Calculated properties

Sr2LuPt7P3 (I-4m2) / r2SCAN meta-GGA / ρ 12.83 g/cm^3 / signed distance to the hull of all other phases (positive above) -48 meV/atom / cohesive energy 5.57 eV/atom / total DOS at the Fermi energy 0.31 per eV per atom